DFT results

Task: estimate the DFT (r2SCAN) result for RbK2BiCl6 (space group R3, No. 146).
Answer: r2SCAN band gap before spin-orbit correction 4.69 eV

Task: estimate the DFT (r2SCAN) result for K2PdTeS (space group Imm2, No. 44).
Answer: r2SCAN band gap before spin-orbit correction 1.07 eV

Q: What does DFT (r2SCAN) give for LiAsSeS (space group Pm)?
A: The r2SCAN band gap before spin-orbit correction is 0.40 eV.

Task: estimate the DFT (r2SCAN) result for ordered Rb0.25K0.75Cl (space group Pm-3m, No. 221).
Answer: r2SCAN band gap before spin-orbit correction 5.79 eV

Q: What does DFT (r2SCAN) give for Ca2VN3 (space group Cmc2_1, No. 36)?
A: The r2SCAN band gap before spin-orbit correction is 2.11 eV.

Task: estimate the DFT (r2SCAN) result for CaMg2RuH8 (space group P-3m1).
Answer: r2SCAN band gap before spin-orbit correction 2.98 eV

Q: What does DFT (r2SCAN) give for C16H10Fe4O12S4 (space group P-1)?
A: The r2SCAN band gap before spin-orbit correction is 2.42 eV.

Task: estimate the DFT (r2SCAN) result for C6H13N3O2S (space group P-1, No. 2).
Answer: r2SCAN band gap before spin-orbit correction 4.41 eV

Q: What does DFT (r2SCAN) give for LaAlV2O8 (space group P-3m1, No. 164)?
A: The r2SCAN band gap before spin-orbit correction is 3.61 eV.

Q: What does DFT (r2SCAN) give for BaYGe4N7 (space group P6_3mc, No. 186)?
A: The r2SCAN band gap before spin-orbit correction is 1.98 eV.

Task: estimate the DFT (r2SCAN) result for LiSrSeCl (space group R-3m, No. 166).
Answer: r2SCAN band gap before spin-orbit correction 3.94 eV

Task: estimate the DFT (r2SCAN) result for CaGeSiO5 (space group C2/c, No. 15).
Answer: r2SCAN band gap before spin-orbit correction 4.56 eV

Q: What does DFT (r2SCAN) give for CaZrSiO5 (space group C2/c, No. 15)?
A: The r2SCAN band gap before spin-orbit correction is 5.09 eV.

Task: estimate the DFT (r2SCAN) result for YScS3 (space group Pnma, No. 62).
Answer: r2SCAN band gap before spin-orbit correction 2.14 eV

Task: estimate the DFT (r2SCAN) result for KHgTlSe (space group F-43m, No. 216).
Answer: r2SCAN band gap before spin-orbit correction 1.52 eV

Q: What does DFT (r2SCAN) give for MgBe2Te3 (space group Cc)?
A: The r2SCAN band gap before spin-orbit correction is 2.44 eV.

Q: What does DFT (r2SCAN) give for RaIn2F8 (space group C2/m)?
A: The r2SCAN band gap before spin-orbit correction is 4.49 eV.

Task: estimate the DFT (r2SCAN) result for C4H4N4O2 (space group Pccn).
Answer: r2SCAN band gap before spin-orbit correction 2.51 eV

Task: estimate the DFT (r2SCAN) result for SrSn(SO4)2 (space group P-3, No. 147).
Answer: r2SCAN band gap before spin-orbit correction 3.99 eV

Task: estimate the DFT (r2SCAN) result for Tl2SrCaBr6 (space group R3).
Answer: r2SCAN band gap before spin-orbit correction 4.53 eV

Task: estimate the DFT (r2SCAN) result for Ce2PoO6 (space group P-3m1, No. 164).
Answer: r2SCAN band gap before spin-orbit correction 1.80 eV

Q: What does DFT (r2SCAN) give for K2NaCdBr5 (space group Cmc2_1, No. 36)?
A: The r2SCAN band gap before spin-orbit correction is 3.28 eV.

Task: estimate the DFT (r2SCAN) result for LiLa2CuO2S2 (space group P-4m2, No. 115).
Answer: r2SCAN band gap before spin-orbit correction 2.42 eV

Q: What does DFT (r2SCAN) give for ZnSiO3 (space group Ibam)?
A: The r2SCAN band gap before spin-orbit correction is 4.34 eV.

Q: What does DFT (r2SCAN) give for Zn2Te3O7(TeO3) (space group Pnma, No. 62)?
A: The r2SCAN band gap before spin-orbit correction is 3.20 eV.

Task: estimate the DFT (r2SCAN) result for Cs3Sr2SnBr9 (space group P-3m1, No. 164).
Answer: r2SCAN band gap before spin-orbit correction 3.69 eV

Q: What does DFT (r2SCAN) give for C12H20Ge2O2 (space group P2_1/c, No. 14)?
A: The r2SCAN band gap before spin-orbit correction is 1.45 eV.

Q: What does DFT (r2SCAN) give for Cs2ZrSb2 (space group Ibam, No. 72)?
A: The r2SCAN band gap before spin-orbit correction is 0.58 eV.

Task: estimate the DFT (r2SCAN) result for Pa2O4Te (space group R-3m).
Answer: r2SCAN band gap before spin-orbit correction 0.10 eV

Task: estimate the DFT (r2SCAN) result for Ag2PdP2O7 (space group C2/c, No. 15).
Answer: r2SCAN band gap before spin-orbit correction 1.56 eV

Task: estimate the DFT (r2SCAN) result for InCl4 (space group C2/m, No. 12).
Answer: r2SCAN band gap before spin-orbit correction 3.03 eV

Q: What does DFT (r2SCAN) give for (N2H6)(AsF3)F2 (space group Ama2, No. 40)?
A: The r2SCAN band gap before spin-orbit correction is 5.60 eV.